crystal & space group & functional & G-modulus [GPa] & elastic modulus (E) [GPa] \\
\hline
Li3TlCl6 & C2/m & r2SCAN meta-GGA & 13 & 33 \\